Simulation summary

FeCo in Pm-3m, #221, under (110)[001] shear, all other stress components relaxed by PBEsol (remark: past the first instability in PBEsol) -> d(Co–Fe) of the most stretched bond at shear strain γ = 21% 2.745 Å, d(Co–Fe) of the most stretched bond at shear strain γ = 24.5% 2.803 Å, d(Co–Fe) of the most stretched bond at shear strain γ = 28% 2.861 Å, d(Co–Fe) of the most stretched bond at shear strain γ = 31.5% 2.916 Å